ordered SrHf0.5Ti0.5O3 (P4/mmm), +1% [100] uniaxial strain | GGA-PBEsol (remark: doubtful) | hole effective mass mh* harmonically averaged over directions 1.222 m_0
Hf1 O6 Si1 Zn2 (R3) | MACE-MPA-0 (machine-learned potential) | c44 10.11 GPa | VRH Poisson's ratio 0.396
N4 Nb2 W1 Zr1 (Cm) | MACE-MPA-0 (machine-learned potential) (remark: without LO-TO splitting) | highest phonon wavenumber at q = 0 (without LO–TO splitting) 509 cm-1
Nb1 Te4 V1, two-dimensional (2D) nanosheet | GGA-PBEsol | electronic DOS in a window of about ±0.2 eV centered on the Fermi energy 0.556 states/eV per atom | electron spin polarization in an energy window around EF 1.22 % | largest local spin magnetic moment μ_spin 1.076 Bohr magnetons
ordered Ba0.5Ca0.5TiO3 (P4/mmm), under biaxial strain of +1.5% in the (001) plane, other dimensions fixed | GGA-PBEsol (remark: doubtful) | hole effective mass mh* harmonically averaged over directions 1.157 m_0
N3 Nb1 Ti2 (P-3m1) | PET-MAD-S 1.6 (machine-learned potential) | bulk modulus 262 GPa
ordered Mg0.1Cd0.1Zn0.8Se (P3m1) | mBJ | computed direct band gap 2.402 eV
cubic perovskite CsCdBr3 (Pm-3m) | GGA-PBEsol | isotropic shear modulus μ (Hill approximation) 13.47 GPa | Hill Young's modulus EH 35.07 GPa | c11 53.97 GPa | c12 17.18 GPa | c44 10.92 GPa; vs experimental value: CsCdBr3 (hexagonal, P63/mmc): shear modulus = 4.5 GPa (G44 = G55 component)
Sb1 Sc1 Se1 Te2, two-dimensional (2D) nanosheet, both in-plane lattice constants changed by +4% | r2SCAN meta-GGA | average nearest-neighbor distance ⟨dNN⟩ 2.900 angstrom | separation of the outermost nuclei along the surface normal 6.676 angstrom | shortest center-to-vertex distance in the Sb coordination polyhedron 2.834 angstrom | distance from antimony to the furthest atom in its first coordination sphere 2.834 angstrom
InAlPSb (P-4m2) | SevenNet-l3i5 (machine-learned potential) | isotropic shear modulus μ (Hill approximation) 23.58 GPa | Hill Young's modulus EH 61.22 GPa | c11 85.10 GPa | c12 28.21 GPa | c13 38.64 GPa | c33 73.58 GPa
Cd1 Ge1 N1 Sb1 (P3m1) | GGA-PBE | volume per atom 22.9 Å3/atom
ordered Si0.25Ge0.75C (P-43m), +2% [001] uniaxial strain | GFN1-xTB (tight binding) | electron band mass 0.53 m_0